Calculated properties

- trigonal ordered Hf0.5Ti0.5S2 in P-3m1, 1/1 superlattice: rVV10 V/N 21 Å³/atom
- orthorhombic LiIr2Sn2 in Pmmn: optB88-vdW (remark: doubtful: it includes the strain energy of another functional's geometry) E_f -0.2 eV/atom
- trigonal ordered Mg0.5Zn0.5S in P3m1, 1/1 superlattice: HSE06 calculated E_gap 3.6 eV
- RbAlBiH in R3m: HSE06 E_f -0.3 eV/atom